{"formula": "Ga₂AlAs₃", "sg": "P6₃mc", "xc": "r2SCAN", "remark": "doubtful: it includes the strain energy of another functional's geometry", "energy of formation [eV per atom]": -0.50}
{"formula": "CuNi2AgAl4", "sg": "P4/mmm", "xc": "PET-OMat-S (machine-learned potential)", "shear modulus (Hill average) [GPa]": 44.53, "Young's modulus (Hill average) [GPa]": 120.2, "elastic constant C11 [GPa]": 221.1, "elastic constant C12 [GPa]": 57.11, "elastic constant C13 [GPa]": 123.2, "elastic constant C33 [GPa]": 148.6}